Computed values

Within r2SCAN, GaRuTi in I4mm is found to have a real part of the relative permittivity at 633 nm of 15 and an imaginary part of the dielectric function at 633 nm of 19.